a-Al2O3 with OH coverage of 7.2 nm⁻², surface Al atom (bonded to 5 O, and to Cl of the adsorbate; 2.0 Å below the adsorbate-free surface's top heavy atom) beside the adsorbed product of the step O-H* + HfCl4 → O-HfCl3* + HCl, coverage = 0.90/nm2 by HSE06 ΔSCF on r2SCAN+rVV10 geometries (remark: its lab check passed, but had no case like this; one small patch, and a learned potential made the glass; the surface is metastable, as it has a lower form; its calibration, in a metal, may not carry over; the product may have lower forms) => core-level Al 2p3/2 binding energy (from the vacuum level of the adsorbate-free surface, calibrated to one measured line) 79.65 eV